Simulation summary

MgZrRh [P4/nmm]
functional: DFT-r2SCAN
incompressibility: 91 GPa

Mn5Ga3 [P63/mcm], (10-12) surface
functional: DFT-r2SCAN
WF: 4.39 eV

Ta2Al4C5 [R-3m]
functional: Eliashberg theory (on r2SCAN's linear response, with PBEsol's spin-orbit correction)
r2SCAN electronic specific heat coefficient γ, including any spin-orbit correction: 6.84 mJ/(mol K²)
anisotropic Eliashberg Tc with the r2SCAN functional (incl. SOC correction, if any): 8.4 K
electron-phonon coupling parameter λ_el-ph: 0.96
superconducting T_c within the isotropic approximation to Eliashberg theory: 8.2 K
relative width of the superconducting gap distribution on the Fermi surface in r2SCAN, with any spin-orbit coupling correction: 23 %
defect-free London length λ_L calculated with r2SCAN, including the spin-orbit correction if any: 92 nm

DyAgO2 [R-3m]
functional: DFT-r2SCAN
remark: 4f levels left out
calculated electronic band gap: 2.78 eV

Zn2As2O7 (zinc pyroarsenate) [C2/c]
functional: r2SCAN, of the electrons alone, at long wavelengths
birefringence magnitude: 0.035
optical refractive index: 1.835

NaLuCl4 [Pbcn]
functional: DFT-HSE06
calculated electronic band gap: 6.57 eV

Tm3GaC [Pm-3m]
functional: DFT-r2SCAN
V/N: 21.4 Å³/atom

(0001)-oriented RbK2Au3P2 surface [R-3m]
functional: r2SCAN+rVV10
IP: 2.31 eV

MgCdZn2S4 [I-4]
functional: DD-r2SCANH with spin-orbit coupling
calculated electronic band gap: 3.87 eV

(0 1 1)-oriented Pa2Pt surface [Fmmm]
functional: DFT-r2SCAN
WF: 3.17 eV

Ga4GeTe3 [Pm-3m]
functional: r2SCAN+rVV10
V/N: 23.4 Å³/atom

tetragonal yttrium oxyfluoride
functional: a photodiode's simulation (drift-diffusion, with HSE06's gap and AMSET on r2SCAN's bands)
remark: for evenly absorbed light, since the calculation absorbs none
photodiode 3 dB bandwidth: 0.69 GHz
saturation photocurrent per unit area: 271.7 A/cm²

V2Sb24O41 [P222]
functional: DFT-r2SCAN
magnetic moment per atom: 0.00 μB/atom

MgBeSi2P4 [I-4]
functional: DFT-r2SCAN
V/N: 18.8 Å³/atom

MoFe2 Laves phase [P63/mmc], (10-12) surface
functional: DFT-r2SCAN
surface energy: 2.69 J/m^2

La3ZnSi2 [Pnma]
functional: r2SCAN+rVV10
incompressibility: 53 GPa

Sc2Zr2Co2In5 [Pbam]
functional: DFT-r2SCAN
V/N: 20.2 Å³/atom

Ca4Bi2O [I4/mmm]
functional: G0W0 with spin-orbit coupling
calculated electronic band gap: 1.48 eV

Mg2Ga2Te5 [P-3m1]
functional: ensemble Monte Carlo (on r2SCAN's valleys corrected by HSE06)
relative decrease in electron velocity between the peak-velocity field and twice that field: 15 %
maximum electron drift velocity: 1.07 10⁷ cm/s
E-field to attain 90% of max. electron velocity: 12 kV/cm
electron drift mobility in the field direction from Monte Carlo simulation: 1000 cm2/V·s
electron ⟨E⟩ at 100 kV/cm: 0.439 eV
average electron velocity over the first 50 nm at 100 kV/cm: 2.21 10⁷ cm/s

ordered CuGa0.5Al0.5S2 [I-4], temperature: 300
functional: DFT-HSE06
phonon thermal conductivity in the direction of highest conductivity at room temperature from HSE06 Boltzmann transport calculations: 7.09 W/(m K)
isotropic average of κ_l at room temperature in the absence of isotopic disorder (HSE06 Boltzmann transport calculation): 6.88 W/(m K)
four-phonon scattering rate normalized to the total rate for heat-carrying phonons at room temperature (BTE at the HSE06 level): 12.9 %
HSE06 BTE mean free path Λ_50 at 50% thermal conductivity accumulation at room temperature: 254.8 nm
κ_L along a at room temperature (HSE06, BTE): 6.74 W/(m K)
κ_lat along the b axis at room temperature from the phonon Boltzmann equation in HSE06: 6.74 W/(m K)

NaZr2AsTe2 [P-3m1]
functional: Meep, on r2SCAN
wire-grid polarizer extinction ratio at 365 nm: 25.2 dB
WGP transmittance at 365 nm: 67 %

Mn2Pd5Zn [Pbam]
functional: DFT-r2SCAN
E_f: -0.50 eV/atom

Sr6SnO8 [Fm-3m], start: r²SCAN
functional: GW (G0W0 from r2SCAN)
calculated electronic band gap: 4.62 eV

(1 0 1)-oriented BaZr(AsO4)2 surface [C2/m]
functional: r2SCAN+rVV10
surface energy: 0.73 J/m^2

Hf2W3Re2 [I4/mmm], spin-orbit: if heavy
functional: Ziman's formula (on r2SCAN's electron-phonon coupling, with PBEsol's spin-orbit correction)
phonon-limited TCR at room temperature (r2SCAN, including any SOC correction): 0.361 % per K

Mo2O3 (molybdenum(III) oxide) [R-3c]
functional: DFT-HSE06
calculated smallest valence-to-conduction band separation at the same k-point: 0.39 eV
theoretical density: 7.42 g/cm^3

KTbTe4 [P4/nbm], (111) surface
functional: DFT-PBEsol
surface energy: 0.40 J/m^2

SiTeS [P-1]
functional: DFT-r2SCAN
m_h* along the heaviest direction: 6.62 m_e
splitting between the top two valence bands at the VBM: 1.10 eV
closest approach in energy of the top valence band to the next lower band around the VBM: 0.39 eV
energy separation between the VBM and the opposite-spin valence band edge: 0.00 eV

Ga2GeO5 [P2_1/c]
functional: r2SCAN+rVV10
calculated electronic band gap: 3.28 eV

Sn2O3 [R-3], (0001) surface
functional: r2SCAN+rVV10
surface energy: 0.13 J/m^2

monoclinic GaAlO3
functional: r2SCANh
optical dielectric constant: 3.24
minimum optical phonon frequency at q = 0: 122 cm⁻¹
highest optical phonon frequency for q → 0 including the nonanalytic term: 864 cm⁻¹

Sr6CaSn(BO3)6 [R-3]
functional: harmonic phonons in HSE06 (as a correction to r2SCAN's)
HSE06 rms displacement of Sr along one axis at 298 K: 0.094 Å
HSE06 Sr-projected mean phonon frequency: 129 cm⁻¹